At the PBEsol level, the (010) surface plane of Ca2AgZn in Amm2, orthorhombic (t_film = 6.1 Å) shows a computed band gap of 0.00 eV.